Simulation summary

GGA-PBEsol gives YP (yttrium monophosphide) (Fm-3m, No. 225) a K_0 of 92 GPa.